Relaxed structures from a DFT study of a vacancy of Ga next to interstitial H in GaSb (F-43m)

They can include metastable forms, forms that only their symmetry keeps from distorting, and reference structures, such as a clean host or a free molecule. Many lattices were held, and may come from another functional. Learned potentials proposed many of the starting structures, and made any amorphous part.

A supercell with the defect (107 Ga, 1 H and 108 Sb atoms, charge -2), relaxed in r2SCAN:
216
Lattice="0.0002 0 -18.3959 18.3976 0 -0.0002 0 -18.3979 0" pbc="T T T"
Ga 3.059 -15.343 -18.384
Ga 9.195 -15.337 -18.39
Ga 15.336 -15.333 -18.391
Ga 0.005 -12.262 -18.389
Ga 12.267 -12.265 -18.394
Ga 3.074 -9.182 -18.379
Ga 15.34 -9.192 -18.388
Ga 0.02 -6.114 -18.372
Ga 6.134 -6.136 -18.388
Ga 12.271 -6.129 -18.391
Ga 3.067 -3.069 -18.362
Ga 9.194 -3.073 -18.39
Ga 15.351 -3.06 -18.377
Ga 0.001 -0.003 -18.381
Ga 6.112 -0.021 -18.376
Ga 12.268 -0.003 -18.392
Sb 7.659 -16.871 -16.863
Sb 13.802 -16.869 -16.86
Sb 4.597 -13.798 -16.863
Sb 10.732 -13.8 -16.862
Sb 16.869 -13.799 -16.858
Sb 1.533 -10.723 -16.857
Sb 7.664 -10.732 -16.865
Sb 13.802 -10.731 -16.861
Sb 10.735 -7.664 -16.862
Sb 16.871 -7.659 -16.857
Sb 7.658 -4.595 -16.86
Sb 13.806 -4.599 -16.857
Sb 10.732 -1.535 -16.862
Sb 1.544 -16.883 -16.847
Sb 4.59 -7.643 -16.844
Sb 1.539 -4.597 -16.823
Sb 4.596 -1.54 -16.826
Sb 16.891 -1.546 -16.837
Ga 0.001 -15.348 -15.329
Ga 6.118 -15.345 -15.325
Ga 12.268 -15.336 -15.329
Ga 3.066 -12.263 -15.324
Ga 9.197 -12.265 -15.33
Ga 15.339 -12.262 -15.326
Ga 0.021 -9.173 -15.31
Ga 6.133 -9.189 -15.335
Ga 12.27 -9.195 -15.327
Ga 3.149 -6.056 -15.254
Ga 9.189 -6.136 -15.334
Ga 15.355 -6.114 -15.31
Ga 6.05 -3.174 -15.278
Ga 12.269 -3.067 -15.324
Ga 2.965 -0.1 -15.264
Ga 9.186 -0.014 -15.324
Ga 15.346 -0.003 -15.329
Ga 0.081 -2.995 -15.249
Sb 4.566 -16.886 -13.825
Sb 10.73 -16.87 -13.8
Sb 16.881 -16.883 -13.787
Sb 1.534 -13.805 -13.796
Sb 7.659 -13.8 -13.8
Sb 13.804 -13.801 -13.796
Sb 4.593 -10.719 -13.797
Sb 10.731 -10.729 -13.798
Sb 16.871 -10.722 -13.797
Sb 7.652 -7.655 -13.795
Sb 13.805 -7.659 -13.798
Sb 1.537 -7.62 -13.793
Sb 10.723 -4.597 -13.797
Sb 16.904 -4.597 -13.791
Sb 7.641 -1.565 -13.827
Sb 13.81 -1.539 -13.794
Sb 4.415 -4.411 -13.632
Sb 1.719 -1.735 -13.611
Ga 6.039 -6.07 -12.38
Ga 0.066 -0.1 -12.365
Ga 6.169 -18.359 -12.308
Ga 3.07 -15.349 -12.261
Ga 9.213 -15.317 -12.268
Ga 15.344 -15.344 -12.272
Ga 0.006 -12.263 -12.264
Ga 6.128 -12.258 -12.27
Ga 12.275 -12.258 -12.269
Ga 3.063 -9.164 -12.267
Ga 9.19 -9.189 -12.275
Ga 15.348 -9.182 -12.257
Ga 12.266 -6.126 -12.265
Ga 9.181 -3.062 -12.262
Ga 15.366 -3.069 -12.264
Ga 12.272 -0.005 -12.268
Ga 0.077 -6.056 -12.182
H 3.728 -2.354 -11.601
Sb 1.699 -4.411 -10.916
Sb 1.505 -16.886 -10.765
Sb 7.637 -4.624 -10.77
Sb 13.805 -16.869 -10.732
Sb 7.681 -16.847 -10.738
Sb 4.594 -13.795 -10.736
Sb 10.74 -13.787 -10.732
Sb 16.865 -13.799 -10.734
Sb 1.534 -10.719 -10.737
Sb 7.657 -10.721 -10.735
Sb 13.804 -10.723 -10.734
Sb 10.727 -7.662 -10.735
Sb 4.587 -7.618 -10.744
Sb 16.884 -7.643 -10.74
Sb 13.807 -4.597 -10.736
Sb 10.732 -1.536 -10.736
Sb 16.901 -1.539 -10.735
Sb 4.724 -1.397 -10.607
Ga 2.951 -6.069 -9.292
Ga 0.052 -3.174 -9.281
Ga 3.022 -18.359 -9.161
Ga 0.006 -15.345 -9.213
Ga 6.127 -15.329 -9.203
Ga 12.268 -15.336 -9.203
Ga 3.061 -12.258 -9.203
Ga 9.191 -12.258 -9.205
Ga 15.332 -12.266 -9.201
Ga 6.105 -9.172 -9.225
Ga 12.262 -9.196 -9.202
Ga 18.393 -9.189 -9.198
Ga 9.181 -6.123 -9.216
Ga 15.339 -6.136 -9.197
Ga 6.16 -3.11 -9.171
Ga 12.27 -3.07 -9.203
Ga 9.199 -0.004 -9.202
Ga 15.351 -0.021 -9.219
Sb 10.731 -16.866 -7.667
Sb 16.865 -16.871 -7.672
Sb 1.53 -13.8 -7.672
Sb 7.662 -13.797 -7.669
Sb 13.798 -13.8 -7.667
Sb 4.595 -10.721 -7.674
Sb 10.727 -10.73 -7.668
Sb 16.863 -10.732 -7.667
Sb 1.536 -7.655 -7.679
Sb 7.654 -7.662 -7.676
Sb 13.795 -7.666 -7.668
Sb 4.56 -4.624 -7.694
Sb 10.726 -4.6 -7.673
Sb 16.868 -4.595 -7.673
Sb 1.504 -1.565 -7.69
Sb 7.675 -1.54 -7.656
Sb 13.803 -1.534 -7.67
Sb 4.593 -16.847 -7.649
Ga 3.068 -3.062 -6.151
Ga 3.062 -15.317 -6.118
Ga 9.197 -15.332 -6.134
Ga 15.337 -15.337 -6.136
Ga 0 -12.265 -6.134
Ga 6.125 -12.259 -6.14
Ga 12.264 -12.265 -6.135
Ga 3.056 -9.189 -6.142
Ga 9.191 -9.191 -6.14
Ga 15.332 -9.197 -6.132
Ga 6.115 -6.123 -6.15
Ga 12.263 -6.131 -6.136
Ga 18.394 -6.136 -6.143
Ga 9.209 -3.068 -6.122
Ga 15.338 -3.073 -6.137
Ga 0.006 -0.014 -6.145
Ga 6.128 -0.004 -6.132
Ga 12.269 -0.004 -6.136
Sb 1.53 -16.87 -4.601
Sb 7.664 -16.866 -4.6
Sb 13.8 -16.867 -4.6
Sb 4.599 -13.787 -4.59
Sb 10.731 -13.798 -4.6
Sb 16.866 -13.8 -4.599
Sb 1.533 -10.729 -4.6
Sb 7.663 -10.73 -4.604
Sb 13.797 -10.732 -4.599
Sb 4.595 -7.662 -4.604
Sb 10.729 -7.664 -4.602
Sb 16.865 -7.664 -4.596
Sb 1.533 -4.597 -4.608
Sb 7.657 -4.6 -4.605
Sb 13.799 -4.599 -4.599
Sb 4.594 -1.536 -4.599
Sb 10.739 -1.533 -4.592
Sb 16.865 -1.535 -4.6
Ga 0.001 -15.336 -3.063
Ga 6.127 -15.336 -3.063
Ga 12.266 -15.334 -3.065
Ga 3.062 -12.257 -3.056
Ga 9.196 -12.265 -3.067
Ga 15.334 -12.265 -3.064
Ga 0.003 -9.195 -3.061
Ga 6.129 -9.196 -3.069
Ga 12.265 -9.196 -3.066
Ga 3.065 -6.126 -3.065
Ga 9.195 -6.131 -3.068
Ga 15.336 -6.129 -3.061
Ga 0.007 -3.067 -3.063
Ga 6.128 -3.07 -3.061
Ga 12.273 -3.068 -3.058
Ga 3.062 -0.005 -3.059
Ga 9.195 -0.004 -3.062
Ga 15.335 -0.003 -3.063
Sb 4.598 -16.869 -1.526
Sb 10.731 -16.867 -1.531
Sb 16.867 -16.869 -1.529
Sb 1.534 -13.801 -1.528
Sb 7.664 -13.8 -1.534
Sb 13.8 -13.8 -1.532
Sb 4.596 -10.723 -1.527
Sb 10.732 -10.732 -1.534
Sb 16.866 -10.731 -1.53
Sb 1.533 -7.659 -1.527
Sb 7.663 -7.666 -1.536
Sb 13.8 -7.665 -1.531
Sb 4.594 -4.597 -1.524
Sb 10.732 -4.599 -1.533
Sb 16.871 -4.599 -1.526
Sb 1.536 -1.539 -1.522
Sb 7.66 -1.534 -1.528
Sb 13.807 -1.537 -1.524
Ga 6.13 -12.266 0.001
Ga 9.199 -9.197 0.001
